formula	case	functional	remark	r(V-O), bond formed, in the product geometry [angstrom]
amorphous SiO2 with 4.1 OH groups per square nanometer	reaction O-H* + O-VOCl2* → (O)2VOCl* + HCl (later ligand exchange; following O-H* + VOCl3 → O-VOCl2* + HCl; the grafted V is bonded to one O of the surface), 1.45 nm² cell	r2SCAN+rVV10	one patch of a glass that a learned potential made	1.78